Simulation summary

CsAuC₂(110) (P4/mmm, No. 123), film thickness 10.0 Å / HSE06 / ionisation energy 5.06 eV
cadmium polonide(110) (F4̄3m, No. 216), film thickness 7.1 Å / TASK / ionisation energy 5.07 eV
In₂STe₂(100) (Imm2, No. 44), film thickness 8.7 Å / HSE06 / ionisation energy 6.08 eV
RbLiSnCl6 (P312), (11-20) surface, 9.7 Å film / r2SCAN / ionisation energy 6.88 eV